formula & symmetry & case & method & result \\
\hline
ZrTe₂ & P3̄m1 & two-dimensional (2D) nanosheet, 2 layers & PBE+D3(BJ) & electronic DOS in a window of about ±0.2 eV centered on the Fermi energy 0.319 states/eV per atom \\
MnFeNi & P3m1 & - & DFT-PBEsol & electronic DOS in a window of about ±0.2 eV centered on the Fermi energy 1.301 states/eV per atom; ⟨vF⟩ 2.778 10⁵ m/s \\